crystal & space group & theory & remark & energy of formation [eV per atom] \\
\hline
TaAlO4 & Cmmm & LDA & - & -3.26 \\
Ga2AlInAs2Sb2 & Pm & HSE & - & -0.33 \\
Ta2Hf3Sc & P-62m & PBEsol+SOC & doubtful: it includes the strain energy of another functional's geometry & 0.15 \\
AlZn2 & I4/mmm & SevenNet-0 (machine-learned potential) & doubtful: it relaxed to a cell whose proportions differ from the given one's by over 8% & 0.03 \\
Cu2ZnSiSeSTe2 & Cm & r²SCAN & - & -0.36 \\
BaSnF6 & Cmme & r²SCAN+D3(BJ) & - & -3.33 \\
MoW2S5Se & Cm & PET-OMAD-S+D3(BJ) (machine-learned potential) & - & -0.98 \\
ZrCoNiZn & F-43m & MS-B86bl & - & -0.32 \\
HfNbW2N4 & P3m1 & GGA-PBEsol & - & -0.80 \\
Ca2NF & R-3m & r²SCAN & - & -2.26 \\
Na2CdZn3AlGaTe8 & P1 & MACE-MPA-0 (machine-learned potential) & - & -0.56 \\
Ga3BiTe6 & R3m & r²SCAN+rVV10 & - & -0.21 \\
HgCdCs4Br2 & Amm2 & HSE & - & -1.01 \\
Zr2MoAg & P4/mmm & r²SCAN & - & -0.09 \\
ScNa2SbSe4 & P2/m & MS0 & - & -1.20 \\
Ag8SF6 & R-3 & r²SCAN & - & -0.97 \\